Calculated properties

Crystal & Case & Theory & Remark & Smallest pseudocubic lattice constant [angstrom] & bpc (apc ≤ bpc ≤ cpc) [angstrom] & Largest pseudocubic lattice parameter [angstrom] \\
\hline
centrosymmetric orthorhombic (Pbcn) Hf0.5Zr0.5O2 with Ce dopants on 6.25% of the metal sites & polar-phase (001) in-plane lattice, ε∥ = -3%, this phase in its lowest-energy epitaxial orientation, single quasirandom Hf15Zr15Ce2O64 supercell & PBEsol & not checked against measurements & 4.909 & 5.103 & 5.786 \\